Calculated properties

optB88-vdW predicts that Ti2Ni2GeSi in Pmn21, orthorhombic has a mean density of states in a window of roughly ±0.4 eV centred on EF of 0.531 states/eV per atom.
GFN1-xTB (tight binding) predicts that ZrPtSe4 in P-3m1, trigonal (remark: doubtful: it relaxed to a cell whose proportions differ from the given one's by over 8%) has a mean density of states in a window of roughly ±0.4 eV centred on EF of 0.535 states/eV per atom.
DFT (LDA) predicts that NiZnSe2 in R-3m, rhombohedral (-1.6% in-plane biaxial strain, (0001)-oriented (pseudocubic {111})) has a mean density of states in a window of roughly ±0.4 eV centred on EF of 0.603 states/eV per atom.
DFT-PBEsol gives TiW2 in P-3m1, trigonal a mean density of states in a window of roughly ±0.4 eV centred on EF of 0.912 states/eV per atom.